First-principles data

Lu2YN2I3 in C2/m | r2SCAN | electronic permittivity by r2SCAN 5.56
orthorhombic Ni₄Y₅ in Immm | r2SCAN | largest atomic moment 0.12 μB | magnetisation 0.03 T | size of the spin polarisation at Fermi level 1 % | lead of parallel spins over the best other order 11 meV per magnetic atom
orthorhombic BaSm₂Te₄ in Pnma | r2SCAN+rVV10 | shear modulus 20 GPa | Young's modulus 52 GPa
monoclinic Pt₂Rh₆WZn in C2/m | r2SCAN | shear modulus 114 GPa | Young's modulus 299 GPa